1. YRh2Al9 (I41/amd): r²SCAN states at the Fermi level 0.33 per eV per atom
2. Sr4Pt3Ga (Pmm2): r²SCAN states at the Fermi level 0.36 per eV per atom
3. ScCoBi (F-43m): r²SCAN states at the Fermi level 0.86 per eV per atom
4. SrCaLa2S4 (P2/m): r2SCAN+rVV10 states at the Fermi level 0.41 per eV per atom
5. Mn2FeNi (P4mm): r²SCAN states at the Fermi level 0.40 per eV per atom
6. Pd6CuSe2 (Fmmm): r²SCAN states at the Fermi level 0.38 per eV per atom
7. La2CoNi3Sb4 (P-4m2): r²SCAN states at the Fermi level 0.32 per eV per atom
8. BaAu4Ge12 (Im-3): r²SCAN states at the Fermi level 0.24 per eV per atom
9. BaCu3S3 (Pm-3n): r²SCAN states at the Fermi level 0.29 per eV per atom
10. SrIr2B2 (Fddd): r²SCAN states at the Fermi level 0.17 per eV per atom
11. Li7Sn2 (Cmmm): r²SCAN states at the Fermi level 0.14 per eV per atom
12. Ti2Ir5ZnB2 (P4/mbm): r²SCAN states at the Fermi level 0.20 per eV per atom
13. Ag4AuZn2 (Pbam): r²SCAN states at the Fermi level 0.28 per eV per atom
14. BaAg3Sb2 (C2/m): r2SCAN+rVV10 states at the Fermi level 0.22 per eV per atom
15. Hf6Fe5Co (Immm): r²SCAN states at the Fermi level 0.33 per eV per atom
16. Ca2Zn3GaGe4 (P-4m2): r²SCAN states at the Fermi level 0.15 per eV per atom
17. Hf9Mo4Fe (P63/mmc): r²SCAN states at the Fermi level 0.98 per eV per atom
18. AgAu8Zn6 (R-3): r²SCAN states at the Fermi level 0.27 per eV per atom
19. Sr6PtAu5 (Cmmm): r²SCAN states at the Fermi level 0.62 per eV per atom
20. ScAu4In (C2/m): r²SCAN states at the Fermi level 0.32 per eV per atom
21. Ca2PdCu (P21/m): r²SCAN states at the Fermi level 0.37 per eV per atom
22. TiPd8Al2 (Immm): r²SCAN states at the Fermi level 0.42 per eV per atom
23. BaPtZn3 (Imma): r²SCAN states at the Fermi level 0.59 per eV per atom
24. CrSnTe4 (Imma): r2SCAN+rVV10 states at the Fermi level 0.42 per eV per atom